Relaxed structures from a DFT study of an adlayer of Cp on Si-terminated Mo5Si3(110)

They can include metastable forms and reference structures, such as a clean host or a free molecule. Learned potentials proposed many of the starting structures, and made any amorphous part.

A slab (C5H5Mo50Si40), relaxed in rev-vdW-DF2 with the first 35 atoms held:
100
Lattice="14.0363 0 0 -6.6495 11.9353 0 0 0 25" pbc="T T F"
Si 1.071 0.597 6
Si 3.213 1.79 6
Si 5.356 2.984 6
Si 7.498 4.177 6
Si 9.64 5.371 6
Si -2.254 6.564 6
Si -0.111 7.758 6
Si 2.031 8.951 6
Si 4.173 10.145 6
Si 6.316 11.339 6
Mo 5.286 0.589 7.01
Mo 10.893 0.604 7.01
Mo 1.141 2.991 7.01
Mo 9.571 2.977 7.01
Mo -0.181 5.364 7.01
Mo 5.425 5.378 7.01
Mo -4.326 7.765 7.01
Mo 4.104 7.751 7.01
Mo -5.648 10.138 7.01
Mo -0.042 10.152 7.01
Si 8.089 0.597 7.129
Si -1.662 2.984 7.129
Si 2.622 5.371 7.129
Si 6.907 7.758 7.129
Si -2.845 10.145 7.129
Mo 2.634 0.311 8.058
Mo -0.491 0.882 8.058
Mo 6.918 2.699 8.058
Mo 3.793 3.269 8.058
Mo -2.833 5.086 8.058
Mo 8.078 5.656 8.058
Mo 1.451 7.473 8.058
Mo -1.674 8.043 8.058
Mo 5.736 9.86 8.058
Mo 2.611 10.43 8.058
Mo 7.034 0.017 9.427
Mo 9.138 1.192 9.423
Si 4.858 1.415 9.382
Si 1.587 2.193 9.375
Mo 11.313 2.405 9.416
Mo -0.611 3.574 9.418
Si 9.116 3.795 9.397
Si 5.908 4.565 9.385
Mo 1.559 4.795 9.422
Mo 3.677 5.947 9.421
Si -0.653 6.167 9.381
Si 10.156 6.937 9.39
Mo 5.855 7.169 9.429
Mo 7.963 8.338 9.434
Si 3.651 8.548 9.376
Si 0.399 9.353 9.377
Mo -3.892 9.556 9.422
Mo -1.796 10.744 9.425
Si -6.09 10.938 9.376
Si 4.689 11.734 9.367
Mo 2.642 0.292 10.726
Mo 13.53 0.9 10.717
Mo 3.765 3.295 10.725
Mo 1.459 7.457 10.726
Mo -1.686 8.079 10.731
Mo 5.755 9.826 10.723
Mo 2.601 10.459 10.721
Mo 6.941 2.67 10.793
Mo -2.815 5.051 10.79
Mo 8.068 5.696 10.815
Mo 5.273 0.583 11.727
Mo 10.903 0.583 11.707
Mo 1.13 2.992 11.728
Mo -0.167 5.368 11.726
Mo 5.335 5.402 11.696
Mo -4.32 7.841 11.721
Mo 4.09 7.76 11.733
Mo -5.646 10.142 11.735
Mo -0.042 10.164 11.73
Si 8.084 0.598 11.826
Mo 9.6 2.947 11.773
Si -1.646 2.983 11.794
Si 2.593 5.369 11.839
Si 6.896 7.756 11.849
Si -2.834 10.164 11.84
Si 1.063 0.602 12.755
Si 3.193 1.787 12.755
Si 5.283 3.003 12.762
Si 7.369 4.238 12.785
Si 9.686 5.483 12.814
Si -2.236 6.631 12.759
Si -0.1 7.773 12.76
Si 2.026 8.967 12.754
Si 4.176 10.144 12.753
Si 6.314 11.336 12.751
C 9.885 3.119 14.142
H 10.951 2.922 14.29
C 9.426 4.553 14.465
C 7.914 4.323 14.663
C 8.941 2.253 14.85
H 9.113 1.189 15.024
C 7.822 2.942 15.208
H 7.356 5.122 15.169
H 9.909 4.975 15.367
H 6.939 2.534 15.698

A slab (C5H5Mo50Si40), relaxed in rev-vdW-DF2 with the first 35 atoms held:
100
Lattice="14.0363 0 0 -6.6495 11.9353 0 0 0 25" pbc="T T F"
Si 1.071 0.597 6
Si 3.213 1.79 6
Si 5.356 2.984 6
Si 7.498 4.177 6
Si 9.64 5.371 6
Si -2.254 6.564 6
Si -0.111 7.758 6
Si 2.031 8.951 6
Si 4.173 10.145 6
Si 6.316 11.339 6
Mo 5.286 0.589 7.01
Mo 10.893 0.604 7.01
Mo 1.141 2.991 7.01
Mo 9.571 2.977 7.01
Mo -0.181 5.364 7.01
Mo 5.425 5.378 7.01
Mo -4.326 7.765 7.01
Mo 4.104 7.751 7.01
Mo -5.648 10.138 7.01
Mo -0.042 10.152 7.01
Si 8.089 0.597 7.129
Si -1.662 2.984 7.129
Si 2.622 5.371 7.129
Si 6.907 7.758 7.129
Si -2.845 10.145 7.129
Mo 2.634 0.311 8.058
Mo -0.491 0.882 8.058
Mo 6.918 2.699 8.058
Mo 3.793 3.269 8.058
Mo -2.833 5.086 8.058
Mo 8.078 5.656 8.058
Mo 1.451 7.473 8.058
Mo -1.674 8.043 8.058
Mo 5.736 9.86 8.058
Mo 2.611 10.43 8.058
Mo 7.032 0.016 9.419
Mo 9.141 1.18 9.428
Si 4.821 1.423 9.382
Si 1.62 2.19 9.38
Mo 11.316 2.398 9.425
Mo -0.603 3.556 9.426
Si 9.113 3.779 9.38
Si 5.855 4.551 9.379
Mo 1.567 4.789 9.423
Mo 3.673 5.959 9.425
Si -0.635 6.161 9.378
Si 10.154 6.959 9.382
Mo 5.862 7.161 9.426
Mo 7.962 8.347 9.426
Si 3.665 8.556 9.379
Si 0.407 9.349 9.377
Mo -3.895 9.562 9.429
Mo -1.793 10.735 9.417
Si -6.09 10.949 9.38
Si 4.695 11.736 9.382
Mo 2.632 0.274 10.742
Mo -0.504 0.905 10.738
Mo 6.95 2.681 10.739
Mo -2.817 5.062 10.731
Mo 8.067 5.679 10.738
Mo 1.467 7.445 10.725
Mo -1.688 8.068 10.726
Mo 5.747 9.833 10.734
Mo 2.598 10.454 10.726
Mo 3.771 3.312 10.836
Mo 5.308 0.551 11.688
Mo 10.883 0.603 11.733
Mo 1.079 3.006 11.708
Mo 9.584 2.981 11.73
Mo -0.177 5.356 11.733
Mo 5.444 5.437 11.709
Mo 4.111 7.743 11.733
Mo -4.323 7.773 11.734
Mo 8.381 10.13 11.731
Mo -0.046 10.158 11.727
Si 8.089 0.597 11.839
Si 12.359 2.978 11.837
Si 2.623 5.367 11.824
Si 6.919 7.765 11.836
Si -2.843 10.146 11.838
Si 2.032 8.944 12.748
Si 1.03 0.608 12.774
Si 3.208 1.74 12.786
Si 5.405 2.958 12.786
Si 7.512 4.217 12.773
Si 9.653 5.381 12.76
Si -2.252 6.573 12.752
Si -0.106 7.754 12.751
Si 4.164 10.148 12.756
Si 6.301 11.335 12.759
C 3.499 2.242 14.716
C 4.834 2.979 14.714
C 2.502 3.271 14.992
C 4.493 4.372 14.988
H 1.432 3.078 15.073
C 3.11 4.523 15.095
H 5.225 5.176 15.064
H 2.586 5.47 15.221
H 3.44 1.296 15.272
H 5.666 2.526 15.271

A slab (C5H5Mo50Si40), relaxed in rev-vdW-DF2 with the first 35 atoms held:
100
Lattice="14.0363 0 0 -6.6495 11.9353 0 0 0 25" pbc="T T F"
Si 1.071 0.597 6
Si 3.213 1.79 6
Si 5.356 2.984 6
Si 7.498 4.177 6
Si 9.64 5.371 6
Si -2.254 6.564 6
Si -0.111 7.758 6
Si 2.031 8.951 6
Si 4.173 10.145 6
Si 6.316 11.339 6
Mo 5.286 0.589 7.01
Mo 10.893 0.604 7.01
Mo 1.141 2.991 7.01
Mo 9.571 2.977 7.01
Mo -0.181 5.364 7.01
Mo 5.425 5.378 7.01
Mo -4.326 7.765 7.01
Mo 4.104 7.751 7.01
Mo -5.648 10.138 7.01
Mo -0.042 10.152 7.01
Si 8.089 0.597 7.129
Si -1.662 2.984 7.129
Si 2.622 5.371 7.129
Si 6.907 7.758 7.129
Si -2.845 10.145 7.129
Mo 2.634 0.311 8.058
Mo -0.491 0.882 8.058
Mo 6.918 2.699 8.058
Mo 3.793 3.269 8.058
Mo -2.833 5.086 8.058
Mo 8.078 5.656 8.058
Mo 1.451 7.473 8.058
Mo -1.674 8.043 8.058
Mo 5.736 9.86 8.058
Mo 2.611 10.43 8.058
Mo 7.037 0.006 9.408
Mo 9.142 1.186 9.42
Si 4.847 1.389 9.374
Si 1.584 2.174 9.377
Mo 11.318 2.399 9.419
Mo -0.605 3.565 9.408
Si 9.121 3.784 9.376
Si 5.868 4.578 9.377
Mo 1.571 4.774 9.419
Mo 3.671 5.955 9.416
Si -0.63 6.158 9.375
Si -3.878 6.966 9.377
Mo 5.851 7.178 9.432
Mo 7.959 8.347 9.431
Si 3.665 8.579 9.391
Si 0.421 9.345 9.378
Mo -3.895 9.563 9.416
Mo -1.782 10.723 9.419
Si 7.914 10.946 9.39
Si 4.682 11.753 9.481
Mo 2.664 0.277 10.721
Mo 6.931 2.688 10.719
Mo 3.778 3.279 10.721
Mo 11.205 5.066 10.721
Mo 8.06 5.687 10.717
Mo 1.463 7.428 10.723
Mo -1.675 8.062 10.721
Mo 13.507 0.904 10.779
Mo 5.75 9.835 10.81
Mo 2.614 10.476 10.779
Mo 5.297 0.584 11.728
Mo 1.14 2.992 11.72
Mo -0.179 5.351 11.728
Mo 5.42 5.357 11.739
Mo 4.095 7.621 11.713
Mo -4.308 7.759 11.74
Mo -5.53 10.079 11.712
Mo -0.045 10.152 11.721
Si 8.043 0.583 11.775
Si -1.627 3.014 11.775
Mo 9.56 2.996 11.754
Si 2.599 5.334 11.835
Si 6.915 7.743 11.838
Si -2.8 10.147 11.836
Mo 10.741 0.873 12.121
Si 1.145 0.563 12.738
Si 2.022 8.873 12.735
Si 3.227 1.788 12.753
Si 5.358 2.968 12.755
Si 7.485 4.189 12.754
Si 9.636 5.388 12.756
Si -2.241 6.554 12.75
Si -0.118 7.746 12.754
Si 4.162 9.921 12.77
Si 6.514 11.23 12.769
C 9.876 0.084 14.199
C 11.87 1.195 14.198
H 12.597 1.995 14.338
H 2.164 11.821 14.341
C 10.473 1.358 14.376
C 4.254 10.914 14.4
C 5.621 11.675 14.4
H 9.956 2.284 14.621
H 4.089 10.32 15.315
H 6.213 11.504 15.314

A slab (C10H10Mo50Si40), relaxed in rev-vdW-DF2 with the first 35 atoms held:
110
Lattice="14.0363 0 0 -6.6495 11.9353 0 0 0 25" pbc="T T F"
Si 1.071 0.597 6
Si 3.213 1.79 6
Si 5.356 2.984 6
Si 7.498 4.177 6
Si 9.64 5.371 6
Si -2.254 6.564 6
Si -0.111 7.758 6
Si 2.031 8.951 6
Si 4.173 10.145 6
Si 6.316 11.339 6
Mo 5.286 0.589 7.01
Mo 10.893 0.604 7.01
Mo 1.141 2.991 7.01
Mo 9.571 2.977 7.01
Mo -0.181 5.364 7.01
Mo 5.425 5.378 7.01
Mo -4.326 7.765 7.01
Mo 4.104 7.751 7.01
Mo -5.648 10.138 7.01
Mo -0.042 10.152 7.01
Si 8.089 0.597 7.129
Si -1.662 2.984 7.129
Si 2.622 5.371 7.129
Si 6.907 7.758 7.129
Si -2.845 10.145 7.129
Mo 2.634 0.311 8.058
Mo -0.491 0.882 8.058
Mo 6.918 2.699 8.058
Mo 3.793 3.269 8.058
Mo -2.833 5.086 8.058
Mo 8.078 5.656 8.058
Mo 1.451 7.473 8.058
Mo -1.674 8.043 8.058
Mo 5.736 9.86 8.058
Mo 2.611 10.43 8.058
Mo 7.037 0.011 9.423
Mo 9.141 1.183 9.423
Si 4.857 1.415 9.37
Si 1.582 2.198 9.372
Mo 11.317 2.39 9.412
Mo -0.617 3.578 9.413
Si 9.124 3.79 9.396
Si 5.912 4.572 9.379
Mo 1.556 4.801 9.427
Mo 3.679 5.948 9.423
Si -0.651 6.19 9.393
Si -3.856 6.939 9.393
Mo 5.85 7.181 9.423
Mo 7.973 8.328 9.427
Si 3.617 8.557 9.379
Si 0.405 9.339 9.396
Mo -3.89 9.551 9.413
Mo -1.788 10.739 9.412
Si -6.089 10.931 9.372
Si 4.672 11.714 9.371
Mo 2.643 0.299 10.717
Mo 13.536 0.895 10.717
Mo 3.761 3.301 10.722
Mo 5.769 9.828 10.722
Mo 6.941 2.664 10.781
Mo 11.219 5.041 10.794
Mo 8.066 5.685 10.814
Mo 1.463 7.444 10.814
Mo -1.69 8.089 10.794
Mo 2.588 10.465 10.781
Mo 5.26 0.598 11.705
Mo 10.918 0.597 11.705
Mo 1.13 2.988 11.732
Mo -0.177 5.297 11.717
Mo 5.351 5.39 11.695
Mo 4.178 7.739 11.695
Mo -4.33 7.833 11.717
Mo -5.637 10.141 11.732
Si 8.09 0.597 11.815
Mo 9.603 2.941 11.778
Si 12.383 2.964 11.793
Si 2.603 5.369 11.845
Si 6.926 7.761 11.845
Si -2.854 10.165 11.793
Mo -0.074 10.188 11.777
Si 1.071 0.597 12.752
Si 3.196 1.788 12.755
Si 5.287 2.996 12.755
Si 7.381 4.209 12.785
Si 9.667 5.476 12.817
Si -2.253 6.565 12.764
Si -0.138 7.655 12.818
Si 2.148 8.922 12.785
Si 4.243 10.133 12.755
Si 6.334 11.341 12.756
C 9.902 3.133 14.147
C -0.374 9.999 14.145
H 10.972 2.956 14.292
H -1.445 10.175 14.29
C 9.419 4.559 14.473
C 0.11 8.574 14.473
C 7.912 4.301 14.669
C 1.617 8.834 14.669
C 8.979 2.252 14.864
C 0.548 10.883 14.859
H 6.999 0.007 15.03
H 9.177 1.193 15.039
C 7.848 2.921 15.222
H 7.339 5.09 15.172
H 2.191 8.046 15.174
C 1.68 10.216 15.218
H 9.896 4.991 15.374
H -0.366 8.143 15.374
H 6.973 2.504 15.721
H 2.555 10.635 15.715

A slab (C10H10Mo50Si40), relaxed in rev-vdW-DF2 with the first 35 atoms held:
110
Lattice="14.0363 0 0 -6.6495 11.9353 0 0 0 25" pbc="T T F"
Si 1.071 0.597 6
Si 3.213 1.79 6
Si 5.356 2.984 6
Si 7.498 4.177 6
Si 9.64 5.371 6
Si -2.254 6.564 6
Si -0.111 7.758 6
Si 2.031 8.951 6
Si 4.173 10.145 6
Si 6.316 11.339 6
Mo 5.286 0.589 7.01
Mo 10.893 0.604 7.01
Mo 1.141 2.991 7.01
Mo 9.571 2.977 7.01
Mo -0.181 5.364 7.01
Mo 5.425 5.378 7.01
Mo -4.326 7.765 7.01
Mo 4.104 7.751 7.01
Mo -5.648 10.138 7.01
Mo -0.042 10.152 7.01
Si 8.089 0.597 7.129
Si -1.662 2.984 7.129
Si 2.622 5.371 7.129
Si 6.907 7.758 7.129
Si -2.845 10.145 7.129
Mo 2.634 0.311 8.058
Mo -0.491 0.882 8.058
Mo 6.918 2.699 8.058
Mo 3.793 3.269 8.058
Mo -2.833 5.086 8.058
Mo 8.078 5.656 8.058
Mo 1.451 7.473 8.058
Mo -1.674 8.043 8.058
Mo 5.736 9.86 8.058
Mo 2.611 10.43 8.058
Mo 7.032 0.01 9.414
Mo 9.142 1.185 9.414
Si 4.853 1.413 9.37
Si 1.579 2.194 9.373
Mo 11.316 2.392 9.41
Mo -0.618 3.58 9.41
Si 9.121 3.79 9.394
Si 5.906 4.572 9.379
Mo 1.555 4.8 9.425
Mo 3.676 5.95 9.426
Si -0.646 6.199 9.389
Si -3.851 6.942 9.395
Mo 5.852 7.178 9.425
Mo 7.973 8.326 9.43
Si 3.629 8.559 9.385
Si 0.408 9.341 9.394
Mo -3.89 9.55 9.421
Mo -1.79 10.734 9.422
Si -6.09 10.93 9.373
Si 4.678 11.716 9.369
Mo 2.645 0.292 10.721
Mo 13.534 0.891 10.718
Mo 3.758 3.301 10.72
Mo 5.765 9.822 10.727
Mo 6.936 2.669 10.777
Mo 11.211 5.038 10.791
Mo 8.062 5.686 10.815
Mo 1.476 7.456 10.813
Mo -1.684 8.09 10.798
Mo 2.595 10.469 10.778
Mo 5.259 0.599 11.704
Mo 10.914 0.597 11.703
Mo 1.128 2.977 11.729
Mo -0.196 5.29 11.696
Mo 5.338 5.396 11.696
Mo 4.155 7.732 11.72
Mo -4.332 7.822 11.72
Mo -5.638 10.137 11.731
Si 8.095 0.61 11.778
Mo 9.6 2.938 11.772
Si 12.379 2.96 11.79
Si 2.585 5.361 11.845
Si 6.918 7.757 11.848
Si -2.844 10.157 11.826
Mo -0.059 10.202 11.773
Si 1.072 0.59 12.755
Si 3.191 1.789 12.754
Si 5.282 2.994 12.753
Si 7.371 4.213 12.78
Si 9.665 5.467 12.821
Si -2.26 6.563 12.768
Si -0.114 7.632 12.795
Si 2.141 8.96 12.81
Si 4.239 10.13 12.754
Si 6.332 11.338 12.758
C 9.881 3.1 14.14
C 0.226 10.376 14.145
H 10.948 2.911 14.293
H 0.604 11.392 14.292
C 9.41 4.529 14.47
C 1.219 9.243 14.464
C 7.9 4.284 14.662
C 0.243 8.068 14.671
C 8.945 2.224 14.851
C -1.001 10.015 14.856
H 9.134 1.163 15.031
H -1.826 10.71 15.029
C 7.819 2.901 15.207
H 7.333 5.076 15.169
H 0.643 7.18 15.18
C -0.987 8.702 15.216
H 9.889 4.952 15.374
H 1.838 9.441 15.361
H 6.938 2.489 15.699
H -1.791 8.155 15.708

A slab (C10H10Mo50Si40), relaxed in rev-vdW-DF2 with the first 35 atoms held:
110
Lattice="14.0363 0 0 -6.6495 11.9353 0 0 0 25" pbc="T T F"
Si 1.071 0.597 6
Si 3.213 1.79 6
Si 5.356 2.984 6
Si 7.498 4.177 6
Si 9.64 5.371 6
Si -2.254 6.564 6
Si -0.111 7.758 6
Si 2.031 8.951 6
Si 4.173 10.145 6
Si 6.316 11.339 6
Mo 5.286 0.589 7.01
Mo 10.893 0.604 7.01
Mo 1.141 2.991 7.01
Mo 9.571 2.977 7.01
Mo -0.181 5.364 7.01
Mo 5.425 5.378 7.01
Mo -4.326 7.765 7.01
Mo 4.104 7.751 7.01
Mo -5.648 10.138 7.01
Mo -0.042 10.152 7.01
Si 8.089 0.597 7.129
Si -1.662 2.984 7.129
Si 2.622 5.371 7.129
Si 6.907 7.758 7.129
Si -2.845 10.145 7.129
Mo 2.634 0.311 8.058
Mo -0.491 0.882 8.058
Mo 6.918 2.699 8.058
Mo 3.793 3.269 8.058
Mo -2.833 5.086 8.058
Mo 8.078 5.656 8.058
Mo 1.451 7.473 8.058
Mo -1.674 8.043 8.058
Mo 5.736 9.86 8.058
Mo 2.611 10.43 8.058
Mo 7.034 0.013 9.418
Mo 9.145 1.184 9.418
Si 4.846 1.406 9.378
Si 1.582 2.2 9.376
Mo 11.322 2.403 9.417
Mo -0.616 3.587 9.423
Si 9.117 3.788 9.393
Si 5.896 4.564 9.38
Mo 1.557 4.802 9.423
Mo 3.672 5.957 9.416
Si -0.639 6.183 9.385
Si 10.148 6.933 9.381
Mo 5.85 7.173 9.417
Mo 7.961 8.346 9.419
Si 3.651 8.564 9.393
Si 0.436 9.344 9.381
Mo -3.901 9.562 9.412
Mo -1.792 10.733 9.413
Si 7.925 10.941 9.379
Si 4.69 11.711 9.38
Mo 2.637 0.306 10.727
Mo -0.509 0.916 10.726
Mo 3.774 3.305 10.726
Mo -1.694 8.08 10.726
Mo 6.939 2.657 10.788
Mo 11.21 5.052 10.792
Mo 8.053 5.678 10.808
Mo 1.475 7.45 10.79
Mo 5.76 9.818 10.789
Mo 2.607 10.466 10.81
Mo 5.262 0.588 11.727
Mo 10.913 0.661 11.698
Mo 1.128 3.011 11.729
Mo -0.181 5.368 11.725
Mo 5.364 5.388 11.699
Mo -4.311 7.855 11.692
Mo -5.632 10.159 11.727
Mo -0.128 10.184 11.693
Si 8.069 0.579 11.798
Mo 9.589 2.933 11.771
Si -1.647 3.007 11.827
Si 2.594 5.371 11.827
Mo 4.133 7.715 11.771
Si 6.933 7.765 11.798
Si -2.858 10.168 11.834
Si 1.071 0.626 12.761
Si 3.188 1.807 12.757
Si 5.29 3.003 12.761
Si 7.379 4.195 12.808
Si 9.648 5.513 12.785
Si -2.254 6.632 12.762
Si -0.167 7.793 12.763
Si 1.909 9.019 12.784
Si 4.221 10.255 12.81
Si 6.334 11.405 12.76
C 9.268 2.779 14.146
C 4.433 7.908 14.147
H 8.868 1.771 14.293
H 5.501 7.72 14.293
C 8.294 3.928 14.466
C 3.965 9.34 14.468
C 9.291 5.089 14.662
C 2.454 9.1 14.662
C 10.502 3.121 14.856
C 3.495 7.037 14.857
H 11.315 2.413 15.027
H 3.671 5.973 15.028
C 10.51 4.436 15.211
H 8.908 5.985 15.169
C 2.371 7.719 15.211
H 1.891 9.896 15.168
H 7.679 3.744 15.367
H 4.444 9.766 15.371
H -2.711 4.97 15.698
H 1.489 7.306 15.699

A slab (C10H10Mo50Si40), relaxed in rev-vdW-DF2 with the first 35 atoms held:
110
Lattice="14.0363 0 0 -6.6495 11.9353 0 0 0 25" pbc="T T F"
Si 1.071 0.597 6
Si 3.213 1.79 6
Si 5.356 2.984 6
Si 7.498 4.177 6
Si 9.64 5.371 6
Si -2.254 6.564 6
Si -0.111 7.758 6
Si 2.031 8.951 6
Si 4.173 10.145 6
Si 6.316 11.339 6
Mo 5.286 0.589 7.01
Mo 10.893 0.604 7.01
Mo 1.141 2.991 7.01
Mo 9.571 2.977 7.01
Mo -0.181 5.364 7.01
Mo 5.425 5.378 7.01
Mo -4.326 7.765 7.01
Mo 4.104 7.751 7.01
Mo -5.648 10.138 7.01
Mo -0.042 10.152 7.01
Si 8.089 0.597 7.129
Si -1.662 2.984 7.129
Si 2.622 5.371 7.129
Si 6.907 7.758 7.129
Si -2.845 10.145 7.129
Mo 2.634 0.311 8.058
Mo -0.491 0.882 8.058
Mo 6.918 2.699 8.058
Mo 3.793 3.269 8.058
Mo -2.833 5.086 8.058
Mo 8.078 5.656 8.058
Mo 1.451 7.473 8.058
Mo -1.674 8.043 8.058
Mo 5.736 9.86 8.058
Mo 2.611 10.43 8.058
Mo 7.035 0.013 9.409
Mo 9.137 1.2 9.415
Si 4.836 1.403 9.393
Si 1.625 2.179 9.375
Mo 11.31 2.414 9.421
Mo -0.61 3.568 9.415
Si 9.118 3.8 9.384
Si 5.871 4.557 9.386
Mo 1.564 4.786 9.414
Mo 3.676 5.956 9.421
Si -0.638 6.177 9.392
Si -3.852 6.955 9.382
Mo 5.85 7.177 9.415
Mo 7.958 8.348 9.415
Si 3.638 8.55 9.378
Si 0.403 9.323 9.381
Mo -3.899 9.561 9.426
Mo -1.793 10.733 9.427
Si -6.081 10.957 9.38
Si 4.683 11.746 9.375
Mo 13.521 0.912 10.72
Mo 8.051 5.692 10.732
Mo 5.738 9.85 10.726
Mo 2.595 10.458 10.723
Mo 2.661 0.273 10.79
Mo 6.932 2.669 10.79
Mo 3.787 3.301 10.81
Mo -2.815 5.064 10.791
Mo 1.475 7.432 10.789
Mo -1.683 8.084 10.811
Mo 10.881 0.621 11.729
Mo 1.061 2.991 11.675
Mo 9.57 2.974 11.723
Mo 5.422 5.456 11.716
Mo 4.12 7.759 11.729
Mo 9.622 7.8 11.694
Mo 8.361 10.138 11.73
Mo -0.02 10.208 11.7
Mo 5.322 0.556 11.772
Si 8.117 0.614 11.794
Si 12.34 2.981 11.826
Mo -0.164 5.337 11.769
Si 2.63 5.368 11.795
Si 6.889 7.776 11.837
Si -2.861 10.141 11.833
Si 1.001 0.615 12.761
Si 3.09 1.841 12.779
Si 5.39 3.099 12.815
Si 7.494 4.242 12.761
Si 9.581 5.405 12.766
Si -2.381 6.637 12.787
Si -0.065 7.863 12.809
Si 2.048 9.017 12.761
Si 4.176 10.168 12.757
Si 6.29 11.352 12.755
C 0.139 5.514 14.143
C 5.605 0.745 14.15
H 6.674 0.558 14.291
H 1.206 5.322 14.29
C 5.134 2.176 14.469
C -0.322 6.948 14.469
C 3.625 1.93 14.665
C -1.833 6.713 14.664
C -0.802 4.645 14.851
C -1.978 11.808 14.859
H -0.632 3.58 15.017
H -1.797 10.745 15.033
C 3.544 0.551 15.213
H 3.058 2.725 15.168
C -1.922 5.332 15.209
H -2.393 7.51 15.174
H 5.611 2.604 15.372
H 0.162 7.371 15.37
H 2.662 0.133 15.699
H 11.231 4.92 15.696

A slab (C15H15Mo50Si40), relaxed in rev-vdW-DF2 with the first 35 atoms held:
120
Lattice="14.0363 0 0 -6.6495 11.9353 0 0 0 25" pbc="T T F"
Si 1.071 0.597 6
Si 3.213 1.79 6
Si 5.356 2.984 6
Si 7.498 4.177 6
Si 9.64 5.371 6
Si -2.254 6.564 6
Si -0.111 7.758 6
Si 2.031 8.951 6
Si 4.173 10.145 6
Si 6.316 11.339 6
Mo 5.286 0.589 7.01
Mo 10.893 0.604 7.01
Mo 1.141 2.991 7.01
Mo 9.571 2.977 7.01
Mo -0.181 5.364 7.01
Mo 5.425 5.378 7.01
Mo -4.326 7.765 7.01
Mo 4.104 7.751 7.01
Mo -5.648 10.138 7.01
Mo -0.042 10.152 7.01
Si 8.089 0.597 7.129
Si -1.662 2.984 7.129
Si 2.622 5.371 7.129
Si 6.907 7.758 7.129
Si -2.845 10.145 7.129
Mo 2.634 0.311 8.058
Mo -0.491 0.882 8.058
Mo 6.918 2.699 8.058
Mo 3.793 3.269 8.058
Mo -2.833 5.086 8.058
Mo 8.078 5.656 8.058
Mo 1.451 7.473 8.058
Mo -1.674 8.043 8.058
Mo 5.736 9.86 8.058
Mo 2.611 10.43 8.058
Mo 7.028 0.021 9.421
Mo 9.143 1.174 9.416
Si 4.831 1.41 9.374
Si 1.572 2.165 9.375
Mo 11.321 2.382 9.413
Mo -0.616 3.579 9.414
Si 9.128 3.784 9.391
Si 5.906 4.577 9.375
Mo 1.564 4.792 9.418
Mo 3.676 5.962 9.415
Si -0.641 6.191 9.389
Si -3.856 6.938 9.383
Mo 5.847 7.187 9.411
Mo 7.974 8.335 9.411
Si 3.631 8.576 9.383
Si 0.403 9.348 9.393
Mo -3.894 9.557 9.408
Mo -1.792 10.746 9.41
Si 7.935 10.941 9.388
Si 4.696 11.703 9.385
Mo 3.772 3.313 10.721
Mo 2.64 0.284 10.774
Mo 13.531 0.903 10.808
Mo 6.942 2.671 10.777
Mo 11.223 5.033 10.793
Mo 8.071 5.681 10.807
Mo 1.453 7.452 10.816
Mo -1.695 8.088 10.781
Mo 5.773 9.82 10.788
Mo 2.578 10.469 10.783
Mo 5.276 0.61 11.704
Mo 10.852 0.621 11.698
Mo 1.16 3.076 11.691
Mo -0.178 5.318 11.715
Mo 5.355 5.4 11.689
Mo 4.157 7.737 11.695
Mo -4.321 7.815 11.694
Si 8.071 0.599 11.815
Mo 9.6 2.94 11.776
Si -1.646 2.972 11.797
Si 2.619 5.394 11.839
Si 6.912 7.741 11.793
Mo 8.411 10.095 11.769
Si -2.849 10.166 11.777
Mo -0.081 10.197 11.776
Si 1.096 0.724 12.78
Si 3.22 1.852 12.756
Si 5.303 3.015 12.758
Si 7.388 4.216 12.784
Si 9.668 5.474 12.814
Si -2.259 6.57 12.759
Si -0.158 7.677 12.816
Si 2.123 8.92 12.794
Si 4.173 10.157 12.762
Si 6.219 11.367 12.816
C 9.911 3.145 14.149
C 8.106 9.937 14.14
C -0.391 10.028 14.149
H 10.982 2.973 14.292
H 7.7 8.932 14.293
H -1.459 10.22 14.294
C 9.424 4.57 14.475
C 0.075 8.597 14.475
C 7.139 11.09 14.469
C 0.756 0.309 14.663
C 7.918 4.307 14.669
C 1.584 8.838 14.678
C 8.991 2.262 14.868
C -4.695 10.27 14.855
C 0.541 10.899 14.865
H 7.007 0.027 15.032
H 9.189 1.202 15.038
H -3.891 9.552 15.031
H 0.38 1.208 15.169
C 7.858 2.928 15.225
H 7.341 5.095 15.171
H 2.145 8.041 15.184
C 1.664 10.218 15.227
C -4.678 11.583 15.211
H 9.898 5.003 15.377
H -0.411 8.166 15.371
H 6.526 10.907 15.373
H 2.788 0.178 15.702
H 6.983 2.507 15.721
H 2.543 10.628 15.724
